First-principles data

With GGA-PBEsol, we obtain for a Ge dopant on an Al site in tetragonal RuAl₂ (space group P4/mmm) (substituted fraction x = 1/16) a density of states within about 0.4 eV of the Fermi level of 0.373 states/eV per atom. Calculations on an As dopant on a Si site (next to 4 Co) in orthorhombic Co₃NiSi₈ (space group Pmmm) (substituted fraction x = 1/16) with LDA yield a density of states within about 0.4 eV of the Fermi level of 0.268 states/eV per atom. Calculations on shandite-type Ni₃Tl₂S₂ with r²SCAN yield a density of states within about 0.4 eV of the Fermi level of 0.535 states/eV per atom. With GGA-PBEsol, we obtain for trigonal HfWC (space group P3m1) a density of states within about 0.4 eV of the Fermi level of 0.444 states/eV per atom. With GGA-PBE, we obtain for a Sb dopant on a Si site (site 2 of 3) in monoclinic Pd₄GeSi₃ (space group Pm) (with 8.33% antimony and -3% equibiaxial strain parallel to (010) in the ordered crystal's frame) a density of states within about 0.4 eV of the Fermi level of 0.285 states/eV per atom. Calculations on an As dopant on a C site in hexagonal Ge₅C (space group P6̄2m) (25% As substitution) with GGA-PBE (remark: doubtful) yield a density of states within about 0.4 eV of the Fermi level of 0.179 states/eV per atom. With r2SCAN+rVV10, we obtain for Se substituting for C in Ti2HfCN2 (space group I4/mmm) (1 in 5) a density of states within about 0.4 eV of the Fermi level of 0.353 states/eV per atom. Calculations on Sn2GePb (space group P3m1) with GGA-PBEsol yield a density of states within about 0.4 eV of the Fermi level of 0.206 states/eV per atom. Calculations on NbWS2Se2 (space group P-6m2) with SCAN (remark: doubtful) yield a density of states within about 0.4 eV of the Fermi level of 0.371 states/eV per atom. With GGA-PBE, we obtain for the neutral N interstitial in cubic CuAu₇ (space group Fm3̄m) (periodic cell with 32 atoms) a density of states within about 0.4 eV of the Fermi level of 0.351 states/eV per atom. Calculations on a Sb dopant on an As site in rock-salt SnAs (space group Fm3̄m) (3.7% Sb substitution) with r²SCAN (remark: doubtful) yield a density of states within about 0.4 eV of the Fermi level of 0.392 states/eV per atom. With GGA-PBE, we obtain for FeB-type MnB (space group Pnma) a density of states within about 0.4 eV of the Fermi level of 0.555 states/eV per atom, a spin polarisation near the Fermi level of 21.06 % and a largest spin moment on one atom of 1.859 μB. With AM05, we obtain for monoclinic SiGe₄C (space group Cm) a density of states within about 0.4 eV of the Fermi level of 0.257 states/eV per atom. With WC, we obtain for a Cu dopant on a Pt site in trigonal FePtNi (space group P3m1) (25% Cu substitution) a density of states within about 0.4 eV of the Fermi level of 0.970 states/eV per atom, a spin polarisation near the Fermi level of -45.36 %, a net spin moment of the cell of 13.9 μB and a largest spin moment on one atom of 2.717 μB. With r2SCAN+SOC, we obtain for orthorhombic TiB (space group Pnma) a density of states within about 0.4 eV of the Fermi level of 0.486 states/eV per atom. With r²SCAN, we obtain for trigonal HfTh₃Pd₁₂ (space group P3̄m1) a density of states within about 0.4 eV of the Fermi level of 0.214 states/eV per atom.